At the GW (G0W0 from PBE) level, rhombohedral KO₃Br (R3m) (+1.5% [0001]/[112̄0] shear strain) (remark: doubtful: the step to a band edge, which was taken from another method's bands, may not hold here) shows a computed energy gap of 6.1 eV.